First-principles data

alpha-Al2O3, interstitial Fe (Fe_{i}), charge q = 0, 2S = 2, n_def = 1×10²⁰ cm⁻³, T = 300 K, BTE-RTA / PBEsol (partly with r²SCAN force constants) + T-matrix and Boltzmann transport (remark: the same calculation in r2SCAN missed its lab check; leaves out scattering by the defect's spin or reorientation; may not be converged in the phonon mesh) / ν at 50% cumulative κL: 4.6 THz / phonon mean free path at 50% cumulative thermal conductivity: 31 nm
argutite (GeO2), interstitial Al (Al_{i}), defect charge +3, conc. 1E20 cm-3, temp. 300 K, relaxation-time approx., w/o free-carrier scattering / PBEsol (partly with r²SCAN force constants) + T-matrix and Boltzmann transport (remark: the same calculation in r2SCAN missed its lab check on dopants that give free carriers; the defect's scattering is probably a little low) / ν at 50% cumulative κL: 3.3 THz / phonon mean free path at 50% cumulative thermal conductivity: 48 nm
3C-SiC (F-43m), interstitial P, charge +1, no free-carrier scattering, 1e20 defects/cm³, 300 K, relaxation-time approximation / r²SCAN + T-matrix and Boltzmann transport (remark: this method missed its lab check on dopants that give free carriers; the defect's scattering is probably a little low; may not be converged in the phonon mesh) / ν at 50% cumulative κL: 1.9 THz / phonon mean free path at 50% cumulative thermal conductivity: 3700 nm
AlSb (F-43m), Cl on Sb's site, neutral, Cl relaxed off the site, like an interstitial beside a vacancy, 1e20 defects/cm³, 300 K, relaxation-time approximation / r²SCAN + T-matrix and Boltzmann transport (remark: this method missed its lab check) / ν at 50% cumulative κL: 0.92 THz / phonon mean free path at 50% cumulative thermal conductivity: 400 nm
bixbyite In2O3 (Ia-3), Ba on In's site, S6-symmetric In site, charge -1, no free-carrier scattering, 1e20 defects/cm³, 300 K, relaxation-time approximation / HSE06 (partly with r²SCAN force constants) + T-matrix and Boltzmann transport (remark: the same calculation in r2SCAN missed its lab check on dopants that give free carriers; the defect's scattering is probably a little low; rough, as an atom is too loosely held to be harmonic) / ν at 50% cumulative κL: 1.5 THz / phonon mean free path at 50% cumulative thermal conductivity: 93 nm
B1 MgO, interstitial Zn (Zn_{i}), uncharged defects at 1E20/cm3, 300 K, relaxation-time approx. / HSE06 (partly with r²SCAN force constants) + T-matrix and Boltzmann transport (remark: the same calculation in r2SCAN missed its lab check) / ν at 50% cumulative κL: 5.6 THz / phonon mean free path at 50% cumulative thermal conductivity: 18 nm
wurtzite AlN (P63mc), Ni-for-Al substitution (Ni_{Al}), charge state -2, 1 unpaired electron, free-carrier scattering neglected, defect concentration 1 × 10²⁰ cm⁻³, T = 300 K, RTA / HSE06 (partly with r²SCAN force constants) + T-matrix and Boltzmann transport (remark: the same calculation in r2SCAN missed its lab check on dopants that give free carriers; the defect's scattering is probably a little low; leaves out scattering by the defect's spin or reorientation; rough, as an atom is too loosely held to be harmonic) / ν at 50% cumulative κL: 4.3 THz / phonon mean free path at 50% cumulative thermal conductivity: 170 nm
wurtzite InN (P63mc), W-for-In substitution (W_{In}), defect charge +3, conc. 1E20 cm-3, temp. 300 K, relaxation-time approx., w/o free-carrier scattering / PBEsol (partly with r²SCAN force constants) + T-matrix and Boltzmann transport (remark: the same calculation in r2SCAN missed its lab check on dopants that give free carriers; the defect's scattering is probably a little low; from a small supercell, whose images affect the defect strongly; the host's gap nearly or wholly closes in this functional) / ν at 50% cumulative κL: 1.4 THz / phonon mean free path at 50% cumulative thermal conductivity: 440 nm
monoclinic ZrO2 (P21/c), interstitial Ni (Ni_{i}), defect charge +2, conc. 1E20 cm-3, temp. 300 K, relaxation-time approx., w/o free-carrier scattering / HSE06 (partly with r²SCAN force constants) + T-matrix and Boltzmann transport (remark: the same calculation in r2SCAN missed its lab check on dopants that give free carriers; the defect's scattering is probably a little low; the host's anharmonic force constants fit less well than usual) / ν at 50% cumulative κL: 2.7 THz / phonon mean free path at 50% cumulative thermal conductivity: 27 nm